Simulation summary

Calculations on RhPb (P6/mmm) with derived from the RPA on formation and cohesion (on PBEsol's orbitals) yield a RPA formation energy of the compound per Pb atom of -0.24 eV.